First-principles data

* polar Pca2₁ Hf0.5Zr0.5O2 containing Sr on 3.12% of cation sites together with compensating O-site vacancies on 1.56% of O sites, stress-free, one quasi-random Zr16Hf15SrO63 cell, uniform polarization reversal with oxygen crossing the cation planes, through Pbcm: r²SCAN (remark: not checked against measurements) ΔEsw (switching barrier) 157.4 meV per formula unit, ΔE between final and initial polarization states, E_final − E_initial, with dopants kept on their original sites 0.8 meV per formula unit, half the switched polarization along c 66.4 μC cm⁻²
* transition state of the gas-phase ligand exchange Si(CH3)3(N(CH3)2) + SiH3N(CH3)2 → Si(CH3)2(N(CH3)2)2 + SiH3CH3, singlet path: ωB97X-D3(BJ) r_Si–C (forming bond) 2.43 Å, MBO(Si···C) for the bond being formed 0.37
* CHCHO(ads) → CCHO(ads) + H(ads) on the Mo(321) surface: RPBE//rev-vdW-DF2 activation barrier relative to the adsorbed reactant 0.48 eV
* Cu(430) surface (Fm-3m), unreconstructed, vicinal to (110): GGA-PBEsol (remark: not checked against measurements) workfunction 4.5 eV; vs expt.: Cu (fcc, Fm-3m): work function 4.65 eV (polycrystal, photoelectric)
* Mg/Sn co-substituted wurtzite AlN with cation-site fractions of 16.7% Mg and 16.7% Sn, stress-free, one quasi-random Al32Mg8Sn8N48 cell: r²SCAN piezoelectrically stiffened longitudinal sound velocity along the c axis 9.08 km s⁻¹
* bare monoclinic ZrO2(-111), etch step *ZrF + HF(g) → *ZrF-F + H (on 1 O) (HF splitting its H-F bond; once the site has reacted with 1 HF), 1.33 nm² cell: ωB97M-V//r2SCAN+rVV10 (remark: not checked against measurements; a higher saddle may lie on the way; the saddle covers only a later part of the step; the saddle covers only part of the step) activation barrier in the reverse direction 0.06 eV
* AlN (P63mc), brittle cleavage along a (10-10) sheet of As solutes occupying N lattice sites, wurtzite structure, 1.62 As per nm² or 1 per 4 primitive cells of the plane, neutral cell, cut between atomic planes 1.79 Å apart, with Al and N outermost on both sides: HSE06 on r2SCAN geometries (remark: not checked against measurements; may depend on the slab's thickness) change in relaxed work of separation per As atom (bulk-to-surface segregation energy, negative if embrittling) -3.86 eV, change in relaxed work of separation ΔW_sep/W_sep,0 relative to the pure crystal -21.4 %, relaxed work of separation W_sep (both surfaces combined) 3.67 J/m²
* gas-phase silylation Rh(EtCp)(chd) + SiH4 → Rh(SiH3)(chd) + EtCpH, EtCpH: 1-ethylcyclopentadiene, chd: 1,3-cyclohexadiene: PBE0-D3(BJ)//ωB97X-D3(BJ) (remark: not checked against measurements) ΔrH(298 K) 190.7 kJ mol⁻¹
* amorphous oxide with a metal composition of In:Ga:Zn = 5:1:6, O atom (bonded to 2 In and 1 Ga; 3.99 Å from the defect) at an O vacancy (charge +2; the missing O was bonded to 4 In; nearest metals In at 1.7 Å, In at 2.1 Å, In at 2.3 Å, In at 2.5 Å and Zn at 3.2 Å): r²SCAN (remark: not checked against measurements; a learned potential made the glass; includes a lasting rearrangement of the glass; without the cell's charged background, about 0.2 eV higher per unit of positive charge; with the core hole its sign may differ) O 1s BE shift (initial state only) vs. mean O BE of the defect-free film -0.29 eV, initial-state ΔBE(O 1s) vs. the same atom without the defect -0.11 eV
* cleavage of the Si-N bond in Si(NHSiH3)2F-NHSiH3 (Si3N4 cluster model) by aqueous HF in the presence of H3PO4, 3 further explicit waters, etchant at 1 mol/L, its parts already together, associative path: r2SCAN-D4/SMD//B3LYP-D4 (remark: this method missed its lab check) Gibbs energy of the third reaction intermediate (adduct) minus the summed Gibbs energies of the individual reactants at 25 °C -26.0 kJ mol⁻¹, Gibbs energy ΔG of the 2-fold H-transfer transition state TS4 referenced to the separate reactants at 25 °C -23.1 kJ mol⁻¹, Gibbs free energy of the fourth intermediate (adduct) relative to the separated reactants at 25 °C -53.2 kJ mol⁻¹, G_rel of the 5th TS (Si-N bond scission, T = 25 °C, referenced to separated reactants) -19.3 kJ mol⁻¹, ΔG of the product complex vs. separated reactants (25 °C) -53.2 kJ mol⁻¹
* the reaction TaNF4* → TaF4* + N* on N-terminated ε-TaN(10-11): harmonic transition-state theory on RPBE//rev-vdW-DF2 (remark: the saddle has no imaginary mode on a rigid slab; the barrier may be too low, as DFT didn't follow the whole path) log10 of the rate constant of the forward reaction in s⁻¹ at 200 °C -2.4, log10 of the rate constant of the forward reaction in s⁻¹ at 300 °C 0.3, log10 of the rate constant of the forward reaction in s⁻¹ at 400 °C 2.1, base-10 logarithm of the per-site reverse rate constant in s⁻¹ at 300 °C and unit coverages 4.6
* surface-bound Al(CH3CH(CH2)CH3)2F on Al3Ti(110) with aluminum termination: RPBE//rev-vdW-DF2 (remark: the same calculation in rev-vdW-DF2 missed its lab check; some starts fell apart, so it may be short-lived) adsorption energy (negative values indicate binding) -0.20 eV, formation energy w.r.t. Al(s) + CH4(g) + HF(g) + H2(g) 4.84 eV